First-principles data

Task: estimate the PBEsol at r2SCAN's lattice result for the F–Zn complex (F_i–Zn_Ga) in GaN (charge 0, C1 symmetry) (remark: the structure may be metastable in r2SCAN).
Answer: F–N bond length at the defect (72-site supercell, single k-point) 1.526 Å